Calculated properties

P on Si's site near the interface of Al2O3 on Si(001), 3.2 Å into the Si from interface 1, the upper (001) face of Si against Al2O3 by r2SCAN meta-GGA (remark: one site in one model; shallow levels aren't counted; includes a wider rearrangement of the stack) => Fermi-level-independent charge state within the band gap of Si 1 e
an O vacancy near the interface of Hf0.5Zr0.5O2/SiO2 on Si(001), 1.0 Å into the amorphous SiO2 from interface 4, the lower (001) face of Si against SiO2, at a site bonded to 2 Si by HSE06 hybrid DFT (remark: one site in one model; shallow levels aren't counted) => Fermi-level-independent charge state within the band gap of Si 0.00 e
nitrogen substituting for silicon with added hydrogen close to the interface between Si4O5N2 and Si(001), at a depth of 3.9 Å in the Si from interface 1 by HISS (remark: one site in one model; shallow levels aren't counted) => Fermi-level-independent charge state within the band gap of Si 0.00 e
interstitial H near the interface of HfO2 on Si(001), 0.2 Å into the Si from interface 1, the upper (001) face of Si against HfO2, bonded to 1 O at charge +1, bonded to 2 Hf at charge -1 by HISS (remark: one site in one model; shallow levels aren't counted; its depth differs with its charge) => Fermi-level-independent charge state within the band gap of Si 1 e
O vacancy with added H and OH near the interface of HfO2/SiO2 on Si(001), d = 0.1 Å from interface 1 (upper Si(001)/a-SiO2 interface) into amorphous SiO2 by r2SCAN meta-GGA (remark: one site in one model; shallow levels aren't counted; a lower structure may be missing) => Fermi-level-independent charge state within the band gap of Si 0.00 e
N dangling bond (backed by two Si) with Se in place of the N near the interface of nitrided SiO2 on Si(110), at a depth of 0.2 Å in the Si from interface 2 by HISS (remark: one site in one model; shallow levels aren't counted) => Fermi-level-independent charge state within the band gap of Si 0.00 e